Computed values

Calculations on NaTlCO3 (C2/m) with DFT (r2SCAN) yield a mean atomic volume of 14.1 A^3/atom.
Calculations on tantalum diphosphide (TaP2) (C2/m, no. 12) with DFT (r2SCAN) yield a mean atomic volume of 15.9 A^3/atom.